DFT results

- amorphous indium gallium zinc oxide (In:Ga:Zn = 2:2:1 in atomic ratio) with interstitial hydrogen, mean of the values at the individual sites: HSE06 (relaxed in HSE06) (remark: a learned potential made the glass; probably too shallow; leaves out levels buried in the valence band, so may be too shallow) filled Kohn-Sham defect level of H relative to the conduction band minimum (CBM) in the -1 charge state -2.05 eV
- amorphous indium gallium zinc oxide (In:Ga:Zn = 1:4:1 in atomic ratio) with interstitial hydrogen, mean of the values at the individual sites: HISS (remark: a learned potential made the glass; leaves out levels buried in the valence band, so may be too shallow) filled Kohn-Sham defect level of H relative to the conduction band minimum (CBM) in the -1 charge state -3.30 eV